Simulation summary

Crystal	Space group	Case	Theory	Remark	Work function [eV]	expt.
Au-Cu-Sn compound Au6CuSn12	R-3	(10-11) slab, slab thickness = 7.7 Å	r2SCAN+rVV10	-	4.3	-
cobalt(II) oxide (CoO)	P6_3mc	(10-10) slab, slab thickness = 11.7 Å	r2SCAN meta-GGA	not the ground state; doubtful	5.8	CoO (Fm-3m): work function = 4.6 eV (photoemission spectroscopy)
ScAgAs2 (scandium silver arsenide)	-	slab cut parallel to the (101) plane, thickness: approx. 11 Å, indexing: ordered cell, substitution: Pd for outermost Ag	vdW-DF-C09	-	3.6	-
Lu-Ag compound LuAg4	I4/m	(1 0 0) slab, slab thickness = 9.9 Å	HSE06 hybrid DFT	-	4.0	-
Rh-Pd-Zn-Ga compound RhPdZnGa	P4mm	(1 1 0) slab, slab thickness = 10.7 Å	r2SCAN+rVV10	-	4.9	-
Sc-Ta-Fe compound ScTa4Fe5	P4/mmm	(1 1 0) slab, slab thickness = 8.6 Å	r2SCAN meta-GGA	doubtful	4.5	-
Sc-Mo-Al compound ScMo2Al4	I4/mmm	(1 0 1) slab, slab thickness = 12.3 Å	DFT (PBEsol)	-	4.6	-
PtAs (platinum arsenide)	P6_3/mmc	(10-10) slab, slab thickness = 10.1 Å	HISS	-	5.1	-
Mg-La-Ag compound Mg5La6Ag	Cmmm	(1 0 0) slab, slab thickness = 8.2 Å	r2SCAN meta-GGA	-	3.2	-
Y-Cu-Zn compound Y3CuZn2	P4/mmm	(1 0 1) slab, slab thickness = 9.9 Å	DFT (PBEsol)	-	3.4	-
HfTa5Mo6	Immm	(001) surface, 13.6 Å film	DFT (PBEsol)	-	4.8	-
Zr-Ag-Al compound ZrAgAl	-	slab cut parallel to the (001) plane, roughly 11 angstroms thick, using the ordered phase's crystallographic axes	DFT (PBEsol)	-	4.0	-
Zr-Mn-Cu compound Zr2MnCu	P4/mmm	(1 1 0) slab, slab thickness = 9.0 Å	r2SCAN meta-GGA	-	4.0	-
Ti-Ru-Ni-Al compound TiRu2Ni3Al4	P4mm	(1 1 0) slab, slab thickness = 4.2 Å	HSE06 hybrid DFT	-	4.6	-
Ca-Au-Zn compound CaAuZn3	Cmcm	(1 1 0) slab, slab thickness = 10.2 Å	HSE06 hybrid DFT	-	3.7	-
CaMg5Se6 (calcium magnesium selenide)	C2/m	(0 1 0) slab, slab thickness = 5.9 Å	N12	-	4.3	-
ZnInF6 (zinc indium fluoride)	R-3	(11-20) slab, slab thickness = 13.2 Å	DFT-LDA	-	10.2	-
La-Y-Au compound LaY4Au5	P4/mmm	(1 1 0) slab, slab thickness = 7.5 Å	r2SCAN+SOC	-	3.2	-
Y-Cu-Zn compound YCu4Zn2	I4/mmm	(1 0 0) slab, slab thickness = 12.7 Å	r2SCAN+SOC	-	4.1	-
Mg-Ta-Pt compound Mg2TaPt3	P4/mmm	(1 1 0) slab, slab thickness = 8.1 Å	DFT (PBEsol)	-	4.5	-
Ag-Sn compound Ag8Sn	I4/mmm	(0 0 1) slab, slab thickness = 6.1 Å	DFT-LDA	-	4.6	-
(0 1 0)-oriented Au2GeBi2 surface	P-1	slab thickness = 12.0 Å	HSE06 hybrid DFT	-	4.1	-
NbAsSe5	-	molybdenum substitutional on niobium in a sheet, on 1 of 4 sublattice sites	HSE06 hybrid DFT	doubtful	4.8	-
Nb4V2Mo3	P-3m1	(10-10) surface, 15.5 Å film	HSE06 hybrid DFT	-	3.9	-